Computed values

r2SCAN+rVV10 run on H-covered Si(001)-2×1, reaction SnH4(g) + H* → SnH3* + H2(g) (exchange with a surface group; the two bonds swap partners) at a surface Ge atom next to Ge, 2.36 nm² cell (remark: not checked against measurements) finished: activation barrier (from the adsorbed state) = 1.78 eV, transition-state energy (relative to the separated reactants) = 1.56 eV, reverse barrier (from the adsorbed products) = 2.25 eV, overall barrier (largest rise from any state to a later one, desorption included) = 1.78 eV